Computed values

HfTa3C3 (R3m), Ti substituting for Ta (site 3 of 3), 1 in 12 by DFT-HSE06 → substitution energy -0.04 eV
zinc-blende InP (F-43m) by evGW0@r²SCAN → computed smallest direct gap 1.409 eV; vs expt.: band gap 1.35 eV (300 K)
CuSrNaF6 (P312, #149) by DD-r²SCANH (remark: doubtful) → computed widest gap near the Fermi level 7.563 eV
BaSr3Zr4O12 (Pm), neutral Sr vacancy (site 1 of 3), 40-atom cell, from the pure elements by DFT-r2SCAN → defect formation energy 9.48 eV
CsCl-type InLa, neutral V_La, 32-atom host supercell by OFR2 → density of states within about 0.4 eV of the Fermi level 0.724 states/eV per atom
CaCl2(101) (P42/mnm, #136), film 3.5 angstroms in thickness by DFT-HSE06 → computed smallest direct gap 5.634 eV; vs expt.: bulk CaCl2 (Pnnm): band gap 10.5 eV (single crystal, XPS and quantum yield)
Ba2GeTe2F2 (P-4m2), neutral F vacancy (site 1 of 2), 28-atom cell by DFT-r2SCAN → mean outward shift of the defect site's first shell of neighbours 0.186 Å, largest shift of a host atom 0.324 Å
TaCuRb2Se4 (Fddd, #70) by HISS → computed band gap 3.26 eV
AlNi4PdP (P4/mmm, #123) by DFT-PBEsol → density of states within about 0.4 eV of the Fermi level 0.298 states/eV per atom
CrIr5, (10-10) film, about 12 Å thick ({11-20} on the underlying hexagonal axes), with Co for the outermost Ir by DFT-r2SCAN (remark: doubtful: the cells may be in different spin or electronic states, so their differences needn't come from the stated change) → net moment 0.84 μB/atom
Nb8TaTi2, slab cut parallel to the (001) plane, slab thickness of about 12 Å, indexed in the ordered cell, Nb atoms nearest the surface replaced with V by DFT-r2SCAN (remark: doubtful) → work function 3.86 eV
Al2Si2S5O (Cm) by DFT (LDA) (remark: doubtful) → mean electron mass 0.45 m_e